{"formula": "a free-standing (100) film of 6 cation layers cut from polar orthorhombic (Pca21) Hf0.5Zr0.5O2", "case": "polar axis c, Hf and Zr in alternate planes, 1×2 cell, bare, doped with 1 Ba for Hf and 1 O vacancy per 51 Å² cell, dopants in the outermost cation layer at the face with the lower vacuum level before doping", "xc": "LDA on r2SCAN+rVV10 geometries", "remark": "not checked against measurements", "solution energy (taking up rock-salt BaO and giving off monoclinic HfO2) [eV per Ba]": -1.533, "change on doping in the vacuum-level step (face with the higher vacuum level before doping minus face with the lower vacuum level before doping) [eV]": 1.77}
{"formula": "freestanding (001)-oriented monoclinic ZrO₂ (P21/c) thin film with a thickness of 6 cation layers", "case": "2×1, bare, 1 Ba for Zr and 1 O vacancy per cell (54 Å²), dopants in the cation layer just beneath the outermost one", "xc": "r2SCAN on r2SCAN+rVV10 geometries", "remark": "not checked against measurements; includes a lasting rearrangement of the host", "solution energy (taking up rock-salt BaO and giving off monoclinic ZrO2) [eV per Ba]": 0.610, "change on doping in the vacuum-level step (face near the dopants minus far face) [eV]": -0.51}
{"formula": "freestanding anatase (I41/amd) TiO₂ (101) slab with 6 cation layers", "case": "2×1, bare, 1 Ba for Ti and 1 O vacancy per cell (39 Å²), dopants in the cation layer just beneath the outermost one", "xc": "PBEsol on r2SCAN+rVV10 geometries", "remark": "not checked against measurements", "solution energy (taking up rock-salt BaO and giving off rutile TiO2) [eV per Ba]": 0.246, "change on doping in the vacuum-level step (face near the dopants minus far face) [eV]": 0.27}